Calculated properties

trigonal Si2O3ClF [P3, No. 143] by r2SCAN meta-GGA → electronic contribution to the dielectric constant 2.06